First-principles data

Vanadium (V, which isn't a vacancy) on Y's site in cubic Y2O3 (Ia-3) (charge -1, spin 3/2, on the Y site with 6 O at a mean 2.28 Å, about S6 symmetry, nucleus: V with 6 O at 2.27 Å, part of the defect and with the most spin) was studied in r2SCAN on HSE06 geometries (remark: not checked against measurements), where its C_Q(⁵¹V) equals -1.24 MHz.
Vanadium replacing Hf in monoclinic hafnium oxide (P21/c) (charge -2, spin 3/2, about C1 symmetry, nucleus: V with 6 O at 2.04 to 2.29 Å, part of the defect and with the most spin) was studied in DD-PBE0 on HSE06 geometries (remark: not checked against measurements), where its C_Q(⁵¹V) equals 0.82 MHz.